Calculated properties

| compound | symmetry | case | theory | mean transverse strain ε_trans [%] |
|---|---|---|---|---|
| MgCN2 | R-3m | +1% uniaxial strain along [0001] | DFT-r2SCAN | -0.283 |
| Hf2Ge | I4/mcm | -0.5% uniaxial strain along [110] | DFT-r2SCAN | 0.118 |
| CaWO4 | I41/a | -3% uniaxial strain along [001] | DFT-HSE06 | 0.739 |
| ordered Mg0.75Zn0.25O | R-3m | -1% uniaxial strain along [0001] | DFT-r2SCAN | 0.197 |